[PBEsol + Boltzmann transport with a constant mean free path] Zr2Al4C5 (R-3m), r2SCAN structure (remark: the same calculation in r2SCAN missed its lab check; so anisotropic that a polycrystal's value can lie far from the mean): Hall carrier density at 295 K from the absolute value of the average Hall coefficient = 0.808 ×10²² cm⁻³, Hall mobility μH at 295 K per nanometer of mean free path = 2.24 cm² V⁻¹ s⁻¹
[LAK + Boltzmann transport with a constant mean free path] orthorhombic TiPdGe (#62), r²SCAN geometry, b < a < c setting (remark: the same calculation in r2SCAN missed its lab check; its Fermi surface is small, so slight doping could change this greatly): Hall carrier density at 295 K from the absolute value of the average Hall coefficient = 0.129 ×10²² cm⁻³, Hall mobility μH at 295 K per nanometer of mean free path = 2.95 cm² V⁻¹ s⁻¹
[LAK + Boltzmann transport with a constant mean free path] ZrNi4Zn (F-43m), r2SCAN structure (remark: the same calculation in r2SCAN missed its lab check): Hall carrier density at 295 K from the absolute value of the average Hall coefficient = 2.39 ×10²² cm⁻³, Hall mobility μH at 295 K per nanometer of mean free path = 1.69 cm² V⁻¹ s⁻¹
[LAK + Boltzmann transport with a constant mean free path] hexagonal Ti2TlC (#194), r2SCAN-relaxed structure (remark: the same calculation in r2SCAN missed its lab check; so anisotropic that a polycrystal's value can lie far from the mean): Hall carrier density at 295 K from the absolute value of the average Hall coefficient = 1.91 ×10²² cm⁻³, Hall mobility μH at 295 K per nanometer of mean free path = 1.59 cm² V⁻¹ s⁻¹
[PBEsol + Boltzmann transport with a constant mean free path] cubic Tl (#225), r2SCAN-relaxed structure (remark: the same calculation in r2SCAN missed its lab check; the lattice has imaginary phonons at 295 K in one or more functionals): Hall carrier density at 295 K from the absolute value of the average Hall coefficient = 6.67 ×10²² cm⁻³, Hall mobility μH at 295 K per nanometer of mean free path = 1.16 cm² V⁻¹ s⁻¹
[PBEsol + Boltzmann transport with a constant mean free path] SrAg4Sb2 (R-3m), r2SCAN structure (remark: the same calculation in r2SCAN missed its lab check; the mean Hall coefficient's sign depends on the scattering that is assumed): Hall carrier density at 295 K from the absolute value of the average Hall coefficient = 0.552 ×10²² cm⁻³, Hall mobility μH at 295 K per nanometer of mean free path = 2.28 cm² V⁻¹ s⁻¹
[LAK + Boltzmann transport with a constant mean free path] Hf2NiP (P21/m), r2SCAN structure, axes b < a < c (remark: the same calculation in r2SCAN missed its lab check; so anisotropic that a polycrystal's value can lie far from the mean): Hall carrier density at 295 K from the absolute value of the average Hall coefficient = 1.46 ×10²² cm⁻³, Hall mobility μH at 295 K per nanometer of mean free path = 2.12 cm² V⁻¹ s⁻¹
[HSE06 + Boltzmann transport with a constant mean free path] monoclinic Ca4Pd4Si3 (#15), r²SCAN geometry, b < c < a setting (remark: the same calculation in r2SCAN missed its lab check): Hall carrier density at 295 K from the absolute value of the average Hall coefficient = 1.77 ×10²² cm⁻³, Hall mobility μH at 295 K per nanometer of mean free path = 1.13 cm² V⁻¹ s⁻¹
[HSE06 + Boltzmann transport with a constant mean free path] monoclinic NaGe6As6 (#12), r²SCAN geometry, b < c < a setting (remark: the same calculation in r2SCAN missed its lab check; so anisotropic that a polycrystal's value can lie far from the mean): Hall carrier density at 295 K from the absolute value of the average Hall coefficient = 0.584 ×10²² cm⁻³, Hall mobility μH at 295 K per nanometer of mean free path = 2.91 cm² V⁻¹ s⁻¹
[LAK + Boltzmann transport with a constant mean free path] tetragonal Y5Ni2Bi (#140), r2SCAN-relaxed structure (remark: the same calculation in r2SCAN missed its lab check): Hall carrier density at 295 K from the absolute value of the average Hall coefficient = 3.91 ×10²² cm⁻³, Hall mobility μH at 295 K per nanometer of mean free path = 0.529 cm² V⁻¹ s⁻¹
[HSE06 + Boltzmann transport with a constant mean free path] CrB-type TaB, after r2SCAN structural relaxation, unit cell with c < a < b (remark: the same calculation in r2SCAN missed its lab check): Hall carrier density at 295 K from the absolute value of the average Hall coefficient = 0.966 ×10²² cm⁻³, Hall mobility μH at 295 K per nanometer of mean free path = 4.39 cm² V⁻¹ s⁻¹
[HSE06 + Boltzmann transport with a constant mean free path] half-Heusler MgCuSb, r2SCAN-relaxed structure (remark: the same calculation in r2SCAN missed its lab check): Hall carrier density at 295 K from the absolute value of the average Hall coefficient = 1.17 ×10²² cm⁻³, Hall mobility μH at 295 K per nanometer of mean free path = 0.812 cm² V⁻¹ s⁻¹
[PBEsol + Boltzmann transport with a constant mean free path] Ti2SnC MAX phase (P63/mmc), r2SCAN structure (remark: the same calculation in r2SCAN missed its lab check; so anisotropic that a polycrystal's value can lie far from the mean): Hall carrier density at 295 K from the absolute value of the average Hall coefficient = 3.75 ×10²² cm⁻³, Hall mobility μH at 295 K per nanometer of mean free path = 1.25 cm² V⁻¹ s⁻¹
[r2SCAN + Boltzmann transport with a constant mean free path] orthorhombic Y4C5 (#55), after r2SCAN structural relaxation, unit cell with c < a < b (remark: this method missed its lab check): Hall carrier density at 295 K from the absolute value of the average Hall coefficient = 4.13 ×10²² cm⁻³, Hall mobility μH at 295 K per nanometer of mean free path = 0.713 cm² V⁻¹ s⁻¹
[r2SCAN + Boltzmann transport with a constant mean free path] hexagonal CaPd2Al3 (#191), r2SCAN-relaxed structure (remark: this method missed its lab check; the bands' parts of the mean Hall coefficient nearly cancel, so unequal scattering could change even its sign): Hall carrier density at 295 K from the absolute value of the average Hall coefficient = 6.62 ×10²² cm⁻³, Hall mobility μH at 295 K per nanometer of mean free path = 0.540 cm² V⁻¹ s⁻¹
[r2SCAN + spin-orbit coupling + Boltzmann transport with a constant mean free path] orthorhombic Zr2CuSi4 (#63), after r2SCAN structural relaxation, unit cell with c < a < b (remark: the same calculation in r2SCAN missed its lab check; so anisotropic that a polycrystal's value can lie far from the mean): Hall carrier density at 295 K from the absolute value of the average Hall coefficient = 0.899 ×10²² cm⁻³, Hall mobility μH at 295 K per nanometer of mean free path = 2.91 cm² V⁻¹ s⁻¹
[HSE06 + Boltzmann transport with a constant mean free path] D03 LaMg3, r2SCAN-relaxed structure (remark: the same calculation in r2SCAN missed its lab check): Hall carrier density at 295 K from the absolute value of the average Hall coefficient = 3.09 ×10²² cm⁻³, Hall mobility μH at 295 K per nanometer of mean free path = 1.15 cm² V⁻¹ s⁻¹
[PBEsol + Boltzmann transport with a constant mean free path] Ta3Sb (Pm-3n), r2SCAN structure (remark: the same calculation in r2SCAN missed its lab check): Hall carrier density at 295 K from the absolute value of the average Hall coefficient = 1.43 ×10²² cm⁻³, Hall mobility μH at 295 K per nanometer of mean free path = 1.44 cm² V⁻¹ s⁻¹
[HSE06 + Boltzmann transport with a constant mean free path] CsCl-type LiAg (Pm-3m), r2SCAN structure (remark: the same calculation in r2SCAN missed its lab check): Hall carrier density at 295 K from the absolute value of the average Hall coefficient = 5.28 ×10²² cm⁻³, Hall mobility μH at 295 K per nanometer of mean free path = 1.23 cm² V⁻¹ s⁻¹
[LAK + Boltzmann transport with a constant mean free path] SrNi5P3 (Cmcm), r2SCAN structure, axes a < c < b (remark: the same calculation in r2SCAN missed its lab check): Hall carrier density at 295 K from the absolute value of the average Hall coefficient = 4.57 ×10²² cm⁻³, Hall mobility μH at 295 K per nanometer of mean free path = 0.642 cm² V⁻¹ s⁻¹
[LAK + Boltzmann transport with a constant mean free path] hexagonal TlMo3Te3 (#176), r2SCAN-relaxed structure (remark: the same calculation in r2SCAN missed its lab check; without dispersion, so weakly bound layers or chains may lie too far apart; its Fermi surface is small, so slight doping could change this greatly; so anisotropic that a polycrystal's value can lie far from the mean; numerically unsure, as it hardly conducts in one direction): Hall carrier density at 295 K from the absolute value of the average Hall coefficient = 0.0119 ×10²² cm⁻³
[HSE06 + Boltzmann transport with a constant mean free path] TiIrGe (Pnma), r2SCAN structure, axes b < a < c (remark: the same calculation in r2SCAN missed its lab check): Hall carrier density at 295 K from the absolute value of the average Hall coefficient = 17.9 ×10²² cm⁻³, Hall mobility μH at 295 K per nanometer of mean free path = 0.205 cm² V⁻¹ s⁻¹
[r2SCAN + Boltzmann transport with a constant mean free path] Ta5Ga3 (I4/mcm), r2SCAN structure (remark: this method missed its lab check; so anisotropic that a polycrystal's value can lie far from the mean): Hall carrier density at 295 K from the absolute value of the average Hall coefficient = 1.19 ×10²² cm⁻³, Hall mobility μH at 295 K per nanometer of mean free path = 2.39 cm² V⁻¹ s⁻¹
[PBEsol + Boltzmann transport with a constant mean free path] LuRhSn (P-62m), r2SCAN structure (remark: the same calculation in r2SCAN missed its lab check): Hall carrier density at 295 K from the absolute value of the average Hall coefficient = 1.98 ×10²² cm⁻³, Hall mobility μH at 295 K per nanometer of mean free path = 1.79 cm² V⁻¹ s⁻¹